* monoclinic hafnium dioxide (P21/c, no. 14), Co at an interstitial site, spin state with total moment 2 μB for defect charge +1 and 1 μB for defect charge 0, metastable form of the defect at charge 0: r2SCAN (remark: such barriers missed their lab check, and real ones can be far lower) classical capture barrier from the configuration-coordinate curves (electron capture at charge +1) 0.00 eV, Marcus capture barrier (electron capture at charge +1) 0.00 eV
* beta-trisilicon tetranitride, interstitial Si, spin state with total moment 1 μB for defect charge +3 and 0 μB for defect charge +2, metastable form of the defect at charge +2: r2SCAN (remark: one charge would lose its carrier to a band; such barriers missed their lab check, and real ones can be far lower) classical capture barrier from the configuration-coordinate curves (hole capture at charge +2) 0.41 eV
* α-quartz silicon dioxide (P3221, no. 154), complex formed by H at an interstitial site and As replacing Si, spin state with total moment 1 μB for defect charge -1 and 0 μB for defect charge -2, metastable form of the defect at charge -1: HISS (remark: one charge is never the lowest (negative U); the pair isn't bound at some charges; one vibration describes it poorly; such barriers missed their lab check, and real ones can be far lower) classical capture barrier from the configuration-coordinate curves (electron capture at charge -1) 0.01 eV, Marcus capture barrier (electron capture at charge -1) 0.01 eV
* gallium(III) nitride, Sr replacing Ga, total spin moment of 2 μB in the +1 charge state and 1 μB in the 0 charge state: r2SCAN (remark: the carrier changes its orbital on the way; one charge would lose its carrier to a band; such barriers missed their lab check, and real ones can be far lower) classical capture barrier from the configuration-coordinate curves (hole capture at charge 0) 0.13 eV
* 4H-SiC (P63mc), interstitial Ir, net spin 0 μB at charge +3 and 1 μB at charge +2: HSE06 (remark: one charge is never the lowest (negative U); the carrier changes its orbital on the way; from an extrapolated curve; such barriers missed their lab check, and real ones can be far lower) classical capture barrier from the configuration-coordinate curves (electron capture at charge +3) 1.90 eV